DFT results

orthorhombic Sn$_{2}$SiGeO$_{8}$ (#44)
functional: LDA
remark: doubtful: it includes the strain energy of another functional's geometry
E$_{form}$: -2.2 eV atom⁻¹